r2SCAN+rVV10 gives the La$_{2}$O$_{3}$ (0001) facet (hexagonal phase, hydroxylated with OH, rearranged) with Br in place of OH at an areal density of 7.5 nm⁻² (surface area of 1.20 nm² per cell) (remark: a rebuilt layer, which a real surface needn't reach) a mean Bader charge before the modification (lifted surface La bonded to 2 Br of the added atoms) of 2.16 e, a mean Bader charge after the modification (lifted surface La bonded to 2 Br of the added atoms) of 2.16 e, a mean length of the intact back bonds to O before the modification (lifted surface La bonded to 2 Br of the added atoms) of 2.468 Å and a mean length of the intact back bonds to O after the modification (lifted surface La bonded to 2 Br of the added atoms) of 2.379 Å.
r2SCAN+rVV10 predicts that partially F-exchanged GaN(10$\bar{1}$0) (4.1 OH per nm² replaced by F), originally with one OH on each top Ga and one H on each top N (surface area of 0.99 nm² per cell) has a mean Bader charge before the modification (surface Ga bonded to 1 F of the added atoms) of 1.75 e, a mean Bader charge after the modification (surface Ga bonded to 1 F of the added atoms) of 1.80 e, a mean length of the intact back bonds to N before the modification (surface Ga bonded to 1 F of the added atoms) of 1.946 Å and a mean length of the intact back bonds to N after the modification (surface Ga bonded to 1 F of the added atoms) of 1.937 Å.
r2SCAN+rVV10 predicts that initially bare tetragonal SrTiO3(001), TiO2-ended, after adsorbing 0.8 HBr per nm² (1.21 nm² cell) has a mean Bader charge before the modification (surface O bonded to 1 H of the added atoms) of -1.25 e, a mean Bader charge after the modification (surface O bonded to 1 H of the added atoms) of -1.30 e, a mean length of the intact back bonds to Sr, Ti before the modification (surface O bonded to 1 H of the added atoms) of 2.309 Å and a mean length of the intact back bonds to Sr, Ti after the modification (surface O bonded to 1 H of the added atoms) of 2.605 Å.
r2SCAN+rVV10 gives initially bare anatase TiO2(001), after replacing 5.5 O per nm² by 2 F each (1.28 nm² cell) (remark: the starting surface has a lower form) a mean Bader charge before the modification (surface Ti bonded to 1 F of the added atoms) of 2.33 e, a mean Bader charge after the modification (surface Ti bonded to 1 F of the added atoms) of 2.36 e, a mean length of the intact back bonds to O before the modification (surface Ti bonded to 1 F of the added atoms) of 1.946 Å and a mean length of the intact back bonds to O after the modification (surface Ti bonded to 1 F of the added atoms) of 1.897 Å.